Simulation summary

r2SCAN + one-dimensional multiphonon theory with HSE06 coupling predicts that Ge_{Si}–H_{i} in β-silicon nitride (N↑ − N↓ equivalent to 1 μB at q = 0 and 0 μB at q = -1) (remark: it has rearranged away from the named sites; one charge is never the lowest (negative U); such values missed their lab check badly, and real capture can be far faster) has a σn (direct multiphonon, 300 K, q = 0) of 1e-23 cm².

HISS + one-dimensional multiphonon theory with HSE06 coupling gives N_{C}–Va_{C} in 4H-silicon carbide in P6_3mc (hexagonal and quasi-cubic C sites, net spin 0 μB at charge +1 and 1 μB at charge 0, metastable configuration at charge 0) (remark: from an extrapolated curve; other routes probably dominate; such values missed their lab check badly, and real capture can be far faster) a σn (direct multiphonon, 300 K, q = +1) of 4.5e-16 cm².

r2SCAN + one-dimensional multiphonon theory with HSE06 coupling predicts that Be_{Ga}–Va_{Ga} in gallium(III) nitride (total magnetic moment 1 μB for q = +1 and 0 μB for q = 0, metastable configuration at q = 0) (remark: the same atoms are lower as another defect; a lower electronic state was found; other routes probably dominate; such values missed their lab check badly, and real capture can be far faster) has a σn (direct multiphonon, 300 K, q = +1) of 5.1e-18 cm².

DD-r2SCAN + one-dimensional multiphonon theory with HSE06 coupling gives the Ni_{Ti} defect in anatase (titania) (N↑ − N↓ equivalent to 1 μB at q = +1 and 0 μB at q = 0) (remark: the same atoms are lower as another defect; a lower electronic state was found; other routes probably dominate; such values missed their lab check badly, and real capture can be far faster) a σn (direct multiphonon, 300 K, q = +1) of 6.9e-23 cm².

HISS + one-dimensional multiphonon theory with HSE06 coupling predicts that Sc on Hf's site next to a vacancy of O in monoclinic HfO2 in P21/c (on the O site with 3 Hf neighbours at a mean 2.08 Å, net spin 1 μB at charge 0 and 0 μB at charge -1, in a metastable form at charge -1) (remark: other routes probably dominate; such values missed their lab check badly, and real capture can be far faster) has a σn (direct multiphonon, 300 K, q = 0) of 2.3e-17 cm².

HSE06 + one-dimensional multiphonon theory gives C on Si's site next to N on Si's site in diamond cubic Si in Fd-3m (net spin 1 μB at charge 0 and 0 μB at charge -1) (remark: other routes probably dominate; such values missed their lab check badly, and real capture can be far faster) a σn (direct multiphonon, 300 K, q = 0) of 8.2e-19 cm², a σn (direct multiphonon, 150 K, q = 0) of 1.7e-19 cm², a σn (direct multiphonon, 450 K, q = 0) of 3.6e-18 cm², an electron capture coefficient Cn at 300 K by direct multiphonon capture, initial charge state 0 of 1.7e-11 cm³/s and a local Arrhenius activation energy of the electron-capture cross-section σn at about 300 K, trap charge 0 before capture of 0.08 eV.

r2SCAN + one-dimensional multiphonon theory with HSE06 coupling predicts that Al_{Zn}–Va_{Ga} in IGZO in P2/m (no cation disorder, net spin moment per supercell 1 μB in charge state +1 and 0 μB in charge state 0) (remark: one charge is never the lowest (negative U); the spin is unsure; from an extrapolated curve; other routes probably dominate; such values missed their lab check badly, and real capture can be far faster) has a direct multiphonon hole capture cross-section at 300 K, charge state 0 of 3.6e-16 cm².